Calculated properties

Q: What does LAK on r2SCAN geometries give for tungsten-doped R3m InGaZnO4 with a dopant concentration of 1.4×10²¹ cm⁻³ (11.1% of the gallium sites) (crystal with separate Ga and Zn layers, neutral dopants in a periodic supercell, undoped r2SCAN lattice parameters, Cs site symmetry, without SOC) (remark: not checked against measurements; another form is close in energy, and other methods may prefer it)?
A: The Fermi velocity relative to that of the undoped band, corrected for supercell zone folding is 0.96, the spectral weight retained by the unfolded band at EF is 93 %, the contribution of tungsten orbitals to the band on the Fermi surface (FS) is 3.9 % and the wavefunction weight of the undoped band on the replaced atom at kF is 1.9 %.

Q: What does TASK on r2SCAN geometries give for InAs (space group F-43m) doped with 2.8×10²⁰ cm⁻³ Bi occupying 1.56% of the As sublattice (without spin-orbit coupling, r2SCAN+rVV10 cell size and shape kept as before doping, periodically spaced neutral dopants) (remark: not checked against measurements)?
A: The doped-to-undoped conduction band velocity ratio at the filling level for one electron per dopant, corrected for supercell band folding is 1, the spectral weight retained by the unfolded CB at the energy that one electron per dopant would fill it to is 99 %, the Bi-projected weight of the conduction band at the EF expected for one electron per dopant is 0.5 % and the replaced-atom character of the undoped conduction band at the energy corresponding to a filling of one electron per dopant is 0.7 %.

Q: What does TASK on r2SCAN geometries give for SiGe (space group F-43m) doped with 7.3×10²⁰ cm⁻³ Tl occupying 3.12% of the Si sublattice (ordered alloy supercell, periodic charge-neutral doping, pristine r2SCAN lattice constants, SOC not included) (remark: not checked against measurements)?
A: The Fermi velocity relative to that of the undoped band, corrected for supercell zone folding is 0.96, the spectral weight retained by the unfolded band at EF is 71 %, the contribution of thallium orbitals to the band on the Fermi surface (FS) is 8.5 % and the wavefunction weight of the undoped band on the replaced atom at kF is 1.2 %.

Task: estimate the HSE06 on r2SCAN+rVV10 geometries result for 2H-MoTe2 (P63/mmc) with Nb on 12.5% of the Mo sites (1.6×10²¹ cm⁻³) (bulk layered crystal, periodic array of neutral dopants, at the undoped r2SCAN+rVV10 lattice, no spin-orbit coupling) (remark: not checked against measurements; the band is ill-defined at some k-points; the mass is rough, as the band is strongly mixed).
Answer: Fermi velocity relative to that of the undoped band, corrected for supercell zone folding 1.02